Computed values

| Crystal | Symmetry | Case | experimental value | Theory | Remark | Result |
|---|---|---|---|---|---|---|
| NiGe | Pmmn | - | - | HSE06 | - | lowest optical phonon at the zone centre (negative if imaginary) 123.6 cm⁻¹ |
| PdY | Cmcm | -1.2% uniaxial deformation along [010] | - | PBEsol | - | volume 22 Å³/atom |
| Cu3Ti4W | P4/mmm | - | - | r2SCAN | - | density of states within about 0.2 eV of the Fermi level 0.769 states/eV per atom; spin polarisation near the Fermi level 2.08 %; shear modulus (Hill average) 54.44 GPa; Young's modulus (Hill average) 145.4 GPa; elastic constant C11 207.8 GPa; elastic constant C12 130.0 GPa |
| MoRhTa6 | Cmmm | - | - | r2SCAN | - | phonon-limited resistivity at 300 K 16 μΩ cm |
| CuRu | Amm2 | - | - | r2SCAN | - | density of states within about 0.2 eV of the Fermi level 0.913 states/eV per atom; Drude plasma energy (mean over directions) 3.685 eV; resistivity times mean free path, ρλ (mean over directions) 10.37 10⁻¹⁶ Ω m² |
| NiSbTi | P4/nmm | - | - | LDA | - | density of states within about 0.2 eV of the Fermi level 0.687 states/eV per atom |
| titanium orthosilicate | F-43m | (001) in-plane biaxial strain of -1.5% | - | PBEsol | - | volume 20 Å³/atom |
| AgTi2Zr3 | P4/mmm | - | - | SOGGA | - | volume 19 Å³/atom |
| Pt3S3Se5Ti | Pm | fixed ZrPt3S3Se5 cell | - | LDA | doubtful: the gap is so narrow that the bands may be crossed or inverted | calculated smallest direct gap 0.246 eV |
| fluorite ceria | - | - | a = 5.411 Å (cerianite), density = 7.3 g/cm³ (given as specific gravity) | r2SCAN | - | lattice constant a 5.435 Å; density 7.121 g/cm³; mean distance to the nearest neighbour 2.353 Å; shortest distance from O to its first shell of neighbours 2.353 Å; longest distance from O to its first shell of neighbours 2.353 Å |
| Co4Ge3SiV4 | P-43m | external pressure of 4 GPa | - | GW (G0W0 from PBEsol) | - | calculated smallest direct gap 1.353 eV |
| RhTa | P4/mmm | fixed VRh cell | - | r2SCAN | - | mean distance to the nearest neighbour 2.642 Å; mean distance from the Ta site to its 12 nearest neighbours 2.668 Å |